Calculated properties

| Crystal | System | Functional | Remark | Result |
|---|---|---|---|---|
| amorphous TiO2 film surface with an areal OH density of 4.1/nm² | H2 adsorbed on a full inhibitor layer of butanethiol (bound by BuSH + OH* → C4H9S* + H2O; 2.7 per nm²), cell footprint 1.46 nm² | r2SCAN+rVV10 | one patch of a glass that a learned potential made | change in the cell's dipole moment on adsorption (positive if its positive end points outward) -0.01 e Å; zero-point correction to the adsorption energy 0.05 eV; harmonic entropy of adsorption (250 °C, 1 bar) -74 J/(mol K) |
| otherwise H-covered 4H-SiC(0001) | reaction NH3(g) → NH2* + H* (dissociative adsorption) at two neighbouring top atoms (bare Si and bare Si), 0.98 nm² cell | r2SCAN+rVV10 | this method missed its lab check on barriers; a spin crossing wasn't calculated | activation barrier (from the adsorbed state) 0.08 eV; reverse barrier 2.01 eV |
| Si0.5Ge0.5(100)-(2×1), with one Cl on each dimer atom | reaction SiH2Cl2 → SiH2Cl* + Cl* (opening one of the surface's Si-Ge bonds), 1.22 nm² cell | rev-vdW-DF2//r2SCAN+rVV10 | r2SCAN+rVV10 missed its lab check on barriers; a lower path may exist; one random arrangement of the alloy | activation barrier (from the adsorbed state) 2.22 eV; transition-state energy (relative to the separated reactants) 1.99 eV |
| AlN (aluminium nitride) | Ge_N defect, lowest formation energy configuration for each q | DFT-HSE06 | not checked against measurements | transition level above the valence band top at a hydrostatic volume change of -1.5% (+1/0) 2.360 eV; transition level above the valence band top at a hydrostatic volume change of +1.5% (+1/0) 2.303 eV; transition level above the valence band top at -2% biaxial strain in the (001) plane (+1/0) 2.610 eV; transition level above the valence band top at +2% biaxial strain in the (001) plane (+1/0) 2.105 eV; transition level above the valence band top at -1% strain under uniaxial stress along [100] in the most favourable orientation (+1/0) 2.343 eV; transition level above the valence band top at +1% strain under uniaxial stress along [100] in the most favourable orientation (+1/0) 2.313 eV |